When the reaction Mo(CO)6 → Mo(CO)5* + CO at a full inhibitor layer of trimethoxy(propyl)silane (bound by Si(nPr)(OMe)3 + H* → SiC5H13O2* + CH4O; 2.8 per nm²) on amorphous SiO<sub>2</sub> with 4.1 OH/nm² (A = 1.45 nm², P = 10 Pa) is calculated with transition-state theory on rev-vdW-DF2//r²SCAN+rVV10 (remark: not checked against measurements; from a constrained structure, not a true saddle; one patch of a glass that a learned potential made; the slab has a lower form; with estimated vibrations), the log10 k<sub>fwd</sub> (k<sub>fwd</sub> in s⁻¹, adsorbed reactant) at 250 °C is -26.4.
We ran transition-state theory on HSE06-D3(BJ)//r²SCAN+rVV10 on the reaction MoO2Br2 → MoO2Br2* (in which the surface's Si-N bond parts) at a full inhibitor layer of acetylacetone (enol) (bound by Hacac + NH2* → C5H7O2* + NH3; 3.4 per nm²), less one molecule per cell, on a-Si<sub>3</sub>N<sub>4</sub> with an areal density of 4.3 per nm² for NH<sub>2</sub> and 4.3 per nm² for NH (A = 1.16 nm², P = 10 Pa) (remark: not checked against measurements; an unconfirmed saddle; its edge-sharing tetrahedra may be unusually reactive; one patch of a glass that a learned potential made; the slab has a lower form; with estimated vibrations) and found that its log10 k<sub>fwd</sub> (k<sub>fwd</sub> in s⁻¹, adsorbed reactant) at 400 °C is -1.5.
When the reaction [C5H14NSi]* + Hf(NMe2)4 → NMe2* + [C5H14NSi]Hf(NMe2)3* (Hf(NMe2)4 = tetrakis(dimethylamido)hafnium) at a full inhibitor layer of (dimethylamino)trimethylsilane (bound by SiMe3(NMe2) → SiC5H14N* + ½ H2; 2.0 per nm²) on bare W(110) surface (A = 1.48 nm², P = 10 Pa) is calculated with transition-state theory on optB88-vdW//r²SCAN+rVV10 (remark: not checked against measurements; with estimated vibrations), the log10 k<sub>fwd</sub> (k<sub>fwd</sub> in s⁻¹, adsorbed reactant) at 250 °C is -14.7.
We ran transition-state theory on HSE06-D3(BJ)//r²SCAN+rVV10 on the reaction O-[C3H9Si]* + AlMe3 → O-AlMe2* + [C3H9Si]Me (AlMe3 = trimethylaluminium) at a full inhibitor layer of (dimethylamino)trimethylsilane (bound by SiMe3(NMe2) + H* → SiC3H9* + C2H7N; 2.7 per nm²) on amorphous Al<sub>2</sub>O<sub>3</sub> with 7.2 OH/nm² (A = 1.11 nm², P = 10 Pa) (remark: not checked against measurements; one patch of a glass that a learned potential made; the slab has a lower form; with estimated vibrations) and found that its log10 k<sub>fwd</sub> (k<sub>fwd</sub> in s⁻¹, adsorbed reactant) at 250 °C is -0.8.
When the reaction [C2H3O2]* + HfCp2Cl2 → Cl* + [C2H3O2]Hf(C5H5)2Cl* (HfCp2Cl2 = dichlorobis(cyclopentadienyl)hafnium) at a full inhibitor layer of acetic acid (bound by AcOH + OH* → C2H3O2* + H2O; 6.7 per nm²), less one molecule per cell, on amorphous HfO<sub>2</sub> with 6.7 OH/nm² (A = 1.19 nm², P = 10 Pa) is calculated with transition-state theory on rev-vdW-DF2//r²SCAN+rVV10 (remark: not checked against measurements; an unconfirmed saddle; one patch of a glass that a learned potential made; with estimated vibrations), the log10 k<sub>fwd</sub> (k<sub>fwd</sub> in s⁻¹, adsorbed reactant) at 250 °C is 0.3.